First-principles data

the gas-phase reaction WF6 + cyclo[NHSiH2NHSiH2] → W(NHSiH2NHSiH2F)F5 (second reactant: a molecular model of a silazane ring of two Si; surface modeled: silicon nitride) was studied in transition-state theory with Eckart tunneling on r2SCAN-D4//ωB97X-D3(BJ) (remark: not checked against measurements; a structure keeps a stray imaginary mode; overstated, as the saddle lies below the reactants), where its log10 of the rate constant in cm³ molecule⁻¹ s⁻¹ (100 °C, high-pressure limit) equals -15.5, its log10 of the rate constant in cm³ molecule⁻¹ s⁻¹ (200 °C, high-pressure limit) equals -15.4, its log10 of the rate constant in cm³ molecule⁻¹ s⁻¹ (300 °C, high-pressure limit) equals -15.4 and its log10 of the rate constant in cm³ molecule⁻¹ s⁻¹ (400 °C, high-pressure limit) equals -15.4.